Relaxed structures from a DFT study of these cases:
- a 2-atom Co cluster on TiN(111), with a full layer of O in the places of the next N, and H on one O in three
- a single Co adatom on TiN(111), with a full layer of O in the places of the next N, and H on one O in three
- a 3-atom Co cluster on TiN(111), with a full layer of O in the places of the next N, and H on one O in three
- a 4-atom Co cluster on TiN(111), with a full layer of O in the places of the next N, and H on one O in three
- a 5-atom Co cluster on TiN(111), with a full layer of O in the places of the next N, and H on one O in three
- a 6-atom Co cluster on TiN(111), with a full layer of O in the places of the next N, and H on one O in three

They can include metastable forms and reference structures, such as a clean host or a free molecule. Learned potentials proposed many of the starting structures, and made any amorphous part.

A slab (Co6H4N36O24Ti48, net moment 13.5 μB), relaxed in r2SCAN+rVV10 with the first 48 atoms held:
118
Lattice="10.3475 0 0 -5.1737 8.9612 0 0 0 28.8" pbc="T T F"
O 4.307 1.491 2
O 9.481 1.491 2
O 1.72 2.984 2
O 6.894 2.984 2
O -0.866 4.478 2
O 4.307 4.478 2
O 1.72 5.971 2
O 6.894 5.971 2
O -0.866 7.465 2
O 4.307 7.465 2
O -3.454 8.958 2
O 1.72 8.958 2
Ti 0.858 1.491 2.95
Ti 6.032 1.491 2.95
Ti 3.445 2.984 2.95
Ti 8.618 2.984 2.95
Ti 0.858 4.478 2.95
Ti 6.032 4.478 2.95
Ti -1.729 5.971 2.95
Ti 3.445 5.971 2.95
Ti 0.858 7.465 2.95
Ti 6.031 7.465 2.95
Ti -1.729 8.958 2.95
Ti 3.445 8.958 2.95
N 2.583 1.491 4.17
N 7.756 1.491 4.17
N -0.004 2.984 4.17
N 5.17 2.984 4.17
N 2.583 4.478 4.17
N 7.756 4.478 4.17
N -0.004 5.971 4.17
N 5.17 5.971 4.17
N -2.591 7.465 4.17
N 2.583 7.465 4.17
N -0.004 8.958 4.17
N 5.17 8.958 4.17
Ti 4.307 1.491 5.389
Ti 9.481 1.491 5.389
Ti 1.72 2.984 5.389
Ti 6.894 2.984 5.389
Ti -0.866 4.478 5.389
Ti 4.307 4.478 5.389
Ti 1.72 5.971 5.389
Ti 6.894 5.971 5.389
Ti -0.866 7.465 5.389
Ti 4.307 7.465 5.389
Ti -3.454 8.958 5.389
Ti 1.72 8.958 5.389
N 8.619 -0.001 6.614
N 0.858 1.491 6.617
N 6.028 1.497 6.618
N 3.452 2.982 6.616
N 8.618 2.988 6.619
N 0.86 4.475 6.612
N 6.031 4.474 6.622
N -1.734 5.973 6.616
N 3.45 5.975 6.617
N 0.861 7.468 6.613
N 6.033 7.463 6.621
N -1.735 8.954 6.617
Ti 5.164 0.002 7.834
Ti 2.589 1.492 7.849
Ti 7.751 1.494 7.844
Ti 2.589 4.474 7.832
Ti -0.009 5.971 7.832
Ti 5.169 8.954 7.843
Ti -0.007 2.986 7.858
Ti 5.171 2.991 7.885
Ti 7.753 4.486 7.855
Ti 5.177 5.963 7.855
Ti -2.594 7.459 7.878
Ti 2.586 7.468 7.857
N 1.728 5.974 9.037
N 6.905 0.003 9.057
N -0.857 1.503 9.073
N 4.316 1.494 9.075
N 1.714 2.969 9.06
N 6.881 2.992 9.085
N -0.871 4.466 9.059
N 4.317 4.466 9.081
N 6.888 5.98 9.085
N -0.88 7.474 9.058
N 4.302 7.472 9.07
N -3.448 8.946 9.08
Ti 6.07 1.435 10.249
Ti 3.378 2.967 10.234
Ti 8.549 2.973 10.248
Ti 0.882 4.51 10.177
Ti -1.703 5.928 10.206
Ti 3.473 5.928 10.204
Ti 0.813 7.475 10.176
Ti 3.474 0.062 10.258
Ti 8.66 0.083 10.263
Ti 0.906 1.413 10.273
Ti 6.062 4.541 10.271
Ti 5.96 7.468 10.264
O 10.333 -0.001 11.286
O 2.586 1.491 11.29
O 7.755 1.489 11.288
O 2.545 4.45 11.328
O 0.024 5.97 11.264
O 2.586 7.493 11.292
O 0.007 2.983 11.367
O 5.163 2.982 11.403
O -2.562 4.487 11.412
O 5.132 5.981 11.434
O -2.581 7.467 11.393
O 0.009 8.938 11.397
H -0.01 3.11 12.334
H 2.445 7.441 12.292
H 5.131 2.998 12.368
H -2.477 7.411 12.357
Co -1.812 4.757 13.18
Co 2.326 4.827 13.2
Co 0.132 5.992 13.189
Co 4.224 6.096 13.158
Co 0.466 8.28 13.159
Co 2.026 6.8 14.265

A slab (Co6H4N36O24Ti48, net moment 12.9 μB), relaxed in r2SCAN+rVV10 with the first 48 atoms held:
118
Lattice="10.3475 0 0 -5.1737 8.9612 0 0 0 28.8" pbc="T T F"
O 4.307 1.491 2
O 9.481 1.491 2
O 1.72 2.984 2
O 6.894 2.984 2
O -0.866 4.478 2
O 4.307 4.478 2
O 1.72 5.971 2
O 6.894 5.971 2
O -0.866 7.465 2
O 4.307 7.465 2
O -3.454 8.958 2
O 1.72 8.958 2
Ti 0.858 1.491 2.95
Ti 6.032 1.491 2.95
Ti 3.445 2.984 2.95
Ti 8.618 2.984 2.95
Ti 0.858 4.478 2.95
Ti 6.032 4.478 2.95
Ti -1.729 5.971 2.95
Ti 3.445 5.971 2.95
Ti 0.858 7.465 2.95
Ti 6.031 7.465 2.95
Ti -1.729 8.958 2.95
Ti 3.445 8.958 2.95
N 2.583 1.491 4.17
N 7.756 1.491 4.17
N -0.004 2.984 4.17
N 5.17 2.984 4.17
N 2.583 4.478 4.17
N 7.756 4.478 4.17
N -0.004 5.971 4.17
N 5.17 5.971 4.17
N -2.591 7.465 4.17
N 2.583 7.465 4.17
N -0.004 8.958 4.17
N 5.17 8.958 4.17
Ti 4.307 1.491 5.389
Ti 9.481 1.491 5.389
Ti 1.72 2.984 5.389
Ti 6.894 2.984 5.389
Ti -0.866 4.478 5.389
Ti 4.307 4.478 5.389
Ti 1.72 5.971 5.389
Ti 6.894 5.971 5.389
Ti -0.866 7.465 5.389
Ti 4.307 7.465 5.389
Ti -3.454 8.958 5.389
Ti 1.72 8.958 5.389
N 0.858 1.494 6.617
N 6.033 1.493 6.614
N 3.447 2.984 6.615
N 8.623 2.983 6.617
N 0.854 4.473 6.614
N 6.029 4.477 6.614
N -1.733 5.973 6.615
N 3.443 5.973 6.615
N 0.861 7.464 6.614
N 6.032 7.466 6.617
N -1.73 8.956 6.615
N 3.447 8.956 6.617
Ti 5.171 0.001 7.839
Ti 2.584 1.487 7.841
Ti 7.756 1.487 7.841
Ti 2.576 4.475 7.845
Ti 7.753 4.473 7.843
Ti -0.006 5.972 7.835
Ti 5.169 5.973 7.842
Ti -0.001 0.004 7.858
Ti -0.005 2.979 7.865
Ti 5.171 2.979 7.857
Ti -2.592 7.469 7.854
Ti 2.582 7.469 7.854
N -0.863 1.5 9.078
N 4.306 1.499 9.059
N 1.708 2.982 9.074
N 6.887 2.992 9.063
N -0.86 4.471 9.07
N 4.316 4.476 9.066
N -3.448 5.983 9.076
N 1.733 5.972 9.06
N -0.88 7.456 9.059
N 4.296 7.464 9.077
N -3.456 8.949 9.07
N 1.732 8.948 9.065
Ti 3.456 0.037 10.203
Ti 8.667 0.049 10.25
Ti 6.062 1.459 10.192
Ti 3.388 3.008 10.229
Ti 8.554 2.993 10.241
Ti 0.806 7.43 10.206
Ti 0.886 1.432 10.251
Ti 0.897 4.548 10.257
Ti 6.068 4.543 10.269
Ti -1.695 5.897 10.264
Ti 3.482 5.903 10.269
Ti 5.953 7.469 10.269
O 10.346 0.001 11.287
O 5.169 2.998 11.338
O 2.578 4.475 11.276
O 7.753 4.474 11.281
O -0.006 5.975 11.272
O 5.169 5.972 11.273
O 0.003 8.919 11.29
O 2.588 1.5 11.378
O 7.752 1.499 11.38
O -0.004 2.994 11.396
O -2.587 7.466 11.388
O 2.573 7.465 11.387
H 5.177 2.834 12.334
H 0.006 3.03 12.358
H -2.541 7.547 12.354
H 2.495 7.513 12.353
Co 5.176 0.037 13.149
Co 3.197 1.39 13.192
Co 7.056 1.435 13.178
Co 5.217 2.034 14.42
Co 3.881 0.106 14.979
Co 6.392 0.065 15.037

A slab (Co6H4N36O24Ti48, net moment 13 μB), relaxed in r2SCAN+rVV10 with the first 48 atoms held:
118
Lattice="10.3475 0 0 -5.1737 8.9612 0 0 0 28.8" pbc="T T F"
O 4.307 1.491 2
O 9.481 1.491 2
O 1.72 2.984 2
O 6.894 2.984 2
O -0.866 4.478 2
O 4.307 4.478 2
O 1.72 5.971 2
O 6.894 5.971 2
O -0.866 7.465 2
O 4.307 7.465 2
O -3.454 8.958 2
O 1.72 8.958 2
Ti 0.858 1.491 2.95
Ti 6.032 1.491 2.95
Ti 3.445 2.984 2.95
Ti 8.618 2.984 2.95
Ti 0.858 4.478 2.95
Ti 6.032 4.478 2.95
Ti -1.729 5.971 2.95
Ti 3.445 5.971 2.95
Ti 0.858 7.465 2.95
Ti 6.031 7.465 2.95
Ti -1.729 8.958 2.95
Ti 3.445 8.958 2.95
N 2.583 1.491 4.17
N 7.756 1.491 4.17
N -0.004 2.984 4.17
N 5.17 2.984 4.17
N 2.583 4.478 4.17
N 7.756 4.478 4.17
N -0.004 5.971 4.17
N 5.17 5.971 4.17
N -2.591 7.465 4.17
N 2.583 7.465 4.17
N -0.004 8.958 4.17
N 5.17 8.958 4.17
Ti 4.307 1.491 5.389
Ti 9.481 1.491 5.389
Ti 1.72 2.984 5.389
Ti 6.894 2.984 5.389
Ti -0.866 4.478 5.389
Ti 4.307 4.478 5.389
Ti 1.72 5.971 5.389
Ti 6.894 5.971 5.389
Ti -0.866 7.465 5.389
Ti 4.307 7.465 5.389
Ti -3.454 8.958 5.389
Ti 1.72 8.958 5.389
N 0.854 1.492 6.615
N 6.03 1.493 6.614
N 3.447 2.984 6.614
N 8.62 2.986 6.617
N 0.857 4.476 6.615
N 6.034 4.475 6.617
N -1.729 5.974 6.616
N 3.446 5.973 6.614
N 0.86 7.464 6.615
N 6.035 7.462 6.616
N -1.733 8.954 6.614
N 3.442 8.957 6.614
Ti 2.581 1.491 7.836
Ti 7.756 1.491 7.841
Ti 2.584 4.48 7.84
Ti -0.004 5.967 7.84
Ti 5.167 5.966 7.841
Ti -0.011 8.956 7.845
Ti 5.166 8.953 7.842
Ti -0.004 2.988 7.854
Ti 5.168 2.989 7.856
Ti -2.587 4.484 7.856
Ti -2.592 7.46 7.863
Ti 2.583 7.46 7.856
N -0.862 1.502 9.076
N 4.319 1.492 9.061
N 1.708 2.975 9.061
N 6.883 2.982 9.075
N -0.87 4.468 9.07
N 4.319 4.467 9.067
N -3.449 5.981 9.076
N 1.719 5.979 9.059
N -0.881 7.462 9.073
N 4.3 7.472 9.063
N -3.447 8.952 9.069
N 1.729 8.956 9.065
Ti 3.392 2.951 10.211
Ti 0.867 4.518 10.201
Ti 6.081 4.529 10.247
Ti 3.475 5.939 10.192
Ti 0.799 7.488 10.226
Ti 5.968 7.476 10.237
Ti 3.484 0.067 10.258
Ti 8.655 0.064 10.269
Ti 0.893 1.417 10.262
Ti 6.069 1.421 10.265
Ti 8.538 2.988 10.267
Ti -1.698 5.913 10.254
O 2.58 1.491 11.273
O 7.755 1.491 11.273
O 2.582 4.441 11.299
O -2.588 4.481 11.287
O 2.58 7.478 11.337
O -0.008 8.954 11.276
O 5.166 8.955 11.28
O -0.001 2.986 11.389
O 5.163 2.984 11.389
O 0.002 5.982 11.377
O 5.171 5.981 11.375
O -2.593 7.474 11.395
H 2.556 7.302 12.325
H 0.029 3.042 12.356
H 5.135 3.023 12.356
H -2.61 7.514 12.358
Co 2.594 4.582 13.152
Co 0.633 5.908 13.194
Co 4.505 5.931 13.173
Co 2.594 6.509 14.443
Co 1.317 4.62 15.035
Co 3.796 4.657 15.09

A slab (Co6H4N36O24Ti48, net moment 12 μB), relaxed in r2SCAN+rVV10 with the first 48 atoms held:
118
Lattice="10.3475 0 0 -5.1737 8.9612 0 0 0 28.8" pbc="T T F"
O 4.307 1.491 2
O 9.481 1.491 2
O 1.72 2.984 2
O 6.894 2.984 2
O -0.866 4.478 2
O 4.307 4.478 2
O 1.72 5.971 2
O 6.894 5.971 2
O -0.866 7.465 2
O 4.307 7.465 2
O -3.454 8.958 2
O 1.72 8.958 2
Ti 0.858 1.491 2.95
Ti 6.032 1.491 2.95
Ti 3.445 2.984 2.95
Ti 8.618 2.984 2.95
Ti 0.858 4.478 2.95
Ti 6.032 4.478 2.95
Ti -1.729 5.971 2.95
Ti 3.445 5.971 2.95
Ti 0.858 7.465 2.95
Ti 6.031 7.465 2.95
Ti -1.729 8.958 2.95
Ti 3.445 8.958 2.95
N 2.583 1.491 4.17
N 7.756 1.491 4.17
N -0.004 2.984 4.17
N 5.17 2.984 4.17
N 2.583 4.478 4.17
N 7.756 4.478 4.17
N -0.004 5.971 4.17
N 5.17 5.971 4.17
N -2.591 7.465 4.17
N 2.583 7.465 4.17
N -0.004 8.958 4.17
N 5.17 8.958 4.17
Ti 4.307 1.491 5.389
Ti 9.481 1.491 5.389
Ti 1.72 2.984 5.389
Ti 6.894 2.984 5.389
Ti -0.866 4.478 5.389
Ti 4.307 4.478 5.389
Ti 1.72 5.971 5.389
Ti 6.894 5.971 5.389
Ti -0.866 7.465 5.389
Ti 4.307 7.465 5.389
Ti -3.454 8.958 5.389
Ti 1.72 8.958 5.389
N 0.857 1.491 6.615
N 6.029 1.494 6.613
N 3.445 2.986 6.617
N 8.62 2.982 6.612
N 0.86 4.471 6.615
N 6.032 4.479 6.612
N -1.728 5.973 6.611
N 3.445 5.972 6.617
N 0.86 7.463 6.613
N 6.031 7.465 6.612
N -1.731 8.959 6.61
N 3.441 8.953 6.616
Ti 2.585 1.49 7.838
Ti 7.755 1.486 7.838
Ti -0.009 2.982 7.845
Ti 5.171 2.994 7.845
Ti 7.759 4.476 7.832
Ti 0.004 5.959 7.834
Ti 5.17 5.969 7.84
Ti -2.595 7.466 7.843
Ti -0.001 8.957 7.828
Ti 5.163 8.955 7.847
Ti 2.578 4.484 7.857
Ti 2.573 7.455 7.853
N -0.873 7.474 9.044
N -0.854 1.494 9.059
N 4.306 1.494 9.073
N 1.715 2.993 9.083
N 6.881 2.972 9.057
N -0.857 4.47 9.063
N 4.302 4.465 9.067
N 1.721 5.983 9.07
N 6.883 5.972 9.056
N 4.31 7.464 9.079
N -3.443 8.953 9.06
N 1.726 8.958 9.068
Ti 0.897 1.427 10.25
Ti 8.564 2.951 10.211
Ti 6.03 4.479 10.223
Ti 3.463 5.92 10.235
Ti -1.733 5.963 10.199
Ti 0.798 7.477 10.219
Ti 3.439 0.024 10.298
Ti 8.66 0.067 10.257
Ti 6.029 1.442 10.279
Ti 3.413 2.992 10.304
Ti 0.889 4.552 10.261
Ti -4.302 7.494 10.275
O 2.583 1.493 11.267
O 7.751 1.494 11.266
O 5.163 2.966 11.348
O -2.554 4.446 11.291
O 2.579 4.485 11.278
O 5.152 5.991 11.342
O -2.548 7.463 11.296
O -0.019 8.941 11.282
O 5.168 8.957 11.27
O -0.003 2.982 11.39
O -0.047 6.009 11.365
O 2.573 7.475 11.388
H 0.027 2.94 12.352
H 2.542 7.498 12.351
Co -1.218 6.738 12.786
Co 5.782 3.292 13.104
Co -2.586 4.627 13.176
Co 5.56 5.782 13.179
H -1.537 7.538 14.196
Co -2.918 6.585 14.265
H 6.678 2.986 14.455
Co 6.285 4.567 14.924

A slab (Co6H4N36O24Ti48, net moment 12.9 μB), relaxed in RPBE with the first 48 atoms held:
118
Lattice="10.3475 0 0 -5.1737 8.9612 0 0 0 28.8" pbc="T T F"
O 4.307 1.491 2
O 9.481 1.491 2
O 1.72 2.984 2
O 6.894 2.984 2
O -0.866 4.478 2
O 4.307 4.478 2
O 1.72 5.971 2
O 6.894 5.971 2
O -0.866 7.465 2
O 4.307 7.465 2
O -3.454 8.958 2
O 1.72 8.958 2
Ti 0.858 1.491 2.95
Ti 6.032 1.491 2.95
Ti 3.445 2.984 2.95
Ti 8.619 2.984 2.95
Ti 0.858 4.478 2.95
Ti 6.032 4.478 2.95
Ti -1.729 5.971 2.95
Ti 3.445 5.971 2.95
Ti 0.858 7.465 2.95
Ti 6.031 7.465 2.95
Ti -1.729 8.958 2.95
Ti 3.445 8.958 2.95
N 2.583 1.491 4.17
N 7.756 1.491 4.17
N -0.004 2.984 4.17
N 5.17 2.984 4.17
N 2.583 4.478 4.17
N 7.756 4.478 4.17
N -0.004 5.971 4.17
N 5.17 5.971 4.17
N -2.591 7.465 4.17
N 2.583 7.465 4.17
N -0.004 8.958 4.17
N 5.17 8.958 4.17
Ti 4.307 1.491 5.389
Ti 9.481 1.491 5.389
Ti 1.72 2.984 5.389
Ti 6.894 2.984 5.389
Ti -0.866 4.478 5.389
Ti 4.307 4.478 5.389
Ti 1.72 5.971 5.389
Ti 6.894 5.971 5.389
Ti -0.866 7.465 5.389
Ti 4.307 7.465 5.389
Ti -3.454 8.958 5.389
Ti 1.72 8.958 5.389
N 0.861 1.493 6.645
N 3.447 2.984 6.648
N 8.619 2.98 6.645
N 0.854 4.479 6.645
N 6.028 4.473 6.646
N -1.729 5.973 6.649
N 3.443 5.977 6.646
N -4.31 7.464 6.646
N 3.443 8.957 6.649
N 6.028 1.489 6.652
N 0.858 7.468 6.652
N -1.726 8.956 6.651
Ti 2.587 1.488 7.889
Ti 7.751 1.489 7.89
Ti -0.004 2.984 7.905
Ti 5.17 2.977 7.915
Ti 2.58 4.482 7.889
Ti 7.754 4.474 7.89
Ti -0.003 5.977 7.891
Ti 5.17 5.971 7.884
Ti -2.585 7.469 7.915
Ti 2.575 7.469 7.916
Ti -0.004 8.958 7.926
Ti 5.173 8.958 7.889
N 9.481 1.494 9.128
N 1.717 2.983 9.128
N 6.875 2.979 9.145
N -0.863 4.476 9.128
N 4.314 4.471 9.138
N -3.451 5.98 9.137
N 1.725 5.99 9.145
N 4.297 7.463 9.138
N -3.44 8.945 9.142
N 4.314 1.498 9.159
N -0.876 7.467 9.16
N 1.723 8.95 9.161
Ti 8.662 0.051 10.331
Ti 0.881 1.421 10.303
Ti 3.376 2.995 10.329
Ti 8.549 2.999 10.304
Ti 0.908 4.532 10.307
Ti 6.076 4.547 10.344
Ti -1.705 5.907 10.33
Ti 3.484 5.9 10.344
Ti 5.95 7.468 10.342
Ti 3.486 0.056 10.358
Ti 6.062 1.424 10.361
Ti 0.785 7.471 10.361
O 0 2.981 11.402
O 2.585 4.485 11.383
O 7.751 4.473 11.384
O 5.17 5.971 11.389
O -0.006 8.96 11.423
O 5.176 8.953 11.382
O 2.554 1.512 11.522
O 7.787 1.506 11.527
O 5.164 2.998 11.525
O -0.01 5.936 11.527
O -2.603 7.457 11.526
O 2.595 7.463 11.524
H -0.004 2.986 12.405
H 5.134 3.042 12.494
H -2.64 7.434 12.495
H 2.632 7.463 12.494
Co 1.885 1.833 13.369
Co 8.398 1.966 13.358
Co -0.028 5.177 13.36
Co -0.084 1.629 14.578
Co 1.162 3.641 14.553
Co -1.164 3.697 14.694

A slab (Co6H4N36O24Ti48, net moment 12.8 μB), relaxed in RPBE with the first 48 atoms held:
118
Lattice="10.3475 0 0 -5.1737 8.9612 0 0 0 28.8" pbc="T T F"
O 4.307 1.491 2
O 9.481 1.491 2
O 1.72 2.984 2
O 6.894 2.984 2
O -0.866 4.478 2
O 4.307 4.478 2
O 1.72 5.971 2
O 6.894 5.971 2
O -0.866 7.465 2
O 4.307 7.465 2
O -3.454 8.958 2
O 1.72 8.958 2
Ti 0.858 1.491 2.95
Ti 6.032 1.491 2.95
Ti 3.445 2.984 2.95
Ti 8.619 2.984 2.95
Ti 0.858 4.478 2.95
Ti 6.032 4.478 2.95
Ti -1.729 5.971 2.95
Ti 3.445 5.971 2.95
Ti 0.858 7.465 2.95
Ti 6.031 7.465 2.95
Ti -1.729 8.958 2.95
Ti 3.445 8.958 2.95
N 2.583 1.491 4.17
N 7.756 1.491 4.17
N -0.004 2.984 4.17
N 5.17 2.984 4.17
N 2.583 4.478 4.17
N 7.756 4.478 4.17
N -0.004 5.971 4.17
N 5.17 5.971 4.17
N -2.591 7.465 4.17
N 2.583 7.465 4.17
N -0.004 8.958 4.17
N 5.17 8.958 4.17
Ti 4.307 1.491 5.389
Ti 9.481 1.491 5.389
Ti 1.72 2.984 5.389
Ti 6.894 2.984 5.389
Ti -0.866 4.478 5.389
Ti 4.307 4.478 5.389
Ti 1.72 5.971 5.389
Ti 6.894 5.971 5.389
Ti -0.866 7.465 5.389
Ti 4.307 7.465 5.389
Ti -3.454 8.958 5.389
Ti 1.72 8.958 5.389
N 0.858 1.494 6.649
N 6.033 1.493 6.647
N 3.447 2.983 6.647
N 8.622 2.982 6.649
N 0.853 4.473 6.646
N 6.029 4.476 6.645
N -1.733 5.973 6.647
N 3.443 5.973 6.646
N 0.861 7.465 6.646
N 6.033 7.468 6.649
N -1.729 8.958 6.648
N 3.448 8.957 6.65
Ti -0.001 0.006 7.912
Ti 5.172 0 7.894
Ti 2.582 1.488 7.894
Ti 7.754 1.486 7.895
Ti -0.004 2.979 7.917
Ti 5.17 2.979 7.907
Ti 2.576 4.475 7.897
Ti 7.754 4.473 7.894
Ti -0.005 5.972 7.885
Ti 5.172 5.974 7.889
Ti -2.591 7.47 7.904
Ti 2.583 7.471 7.905
N 4.308 1.497 9.136
N 1.708 2.981 9.148
N 6.888 2.989 9.137
N -0.862 4.469 9.144
N 4.314 4.474 9.136
N -3.449 5.984 9.145
N 1.73 5.973 9.132
N -0.879 7.458 9.134
N 4.295 7.467 9.149
N 1.732 8.949 9.141
N -3.453 8.951 9.146
N -0.86 1.501 9.155
Ti 3.457 0.042 10.306
Ti 8.662 0.057 10.348
Ti 6.066 1.458 10.293
Ti 3.384 3 10.325
Ti 8.55 2.987 10.341
Ti 0.897 4.548 10.347
Ti 0.804 7.435 10.299
Ti 0.896 1.435 10.354
Ti 6.068 4.545 10.352
Ti -1.694 5.897 10.351
Ti 3.483 5.901 10.354
Ti 5.95 7.47 10.355
O 2.579 4.478 11.393
O 7.751 4.479 11.398
O -0.006 5.973 11.39
O 5.168 5.972 11.39
O -0.003 8.915 11.428
O 5.173 8.96 11.407
O 2.6 1.504 11.529
O 7.745 1.501 11.53
O -0.005 2.996 11.529
O 5.171 3.006 11.451
O -2.593 7.46 11.517
O 2.582 7.459 11.514
H 5.179 2.844 12.455
H -0.006 3.037 12.497
H -2.571 7.509 12.49
H 2.549 7.495 12.488
Co 5.174 0.047 13.321
Co 3.269 1.438 13.413
Co 7.041 1.466 13.408
Co 5.144 2.16 14.571
Co 3.926 0.252 15.237
Co 6.378 0.293 15.251
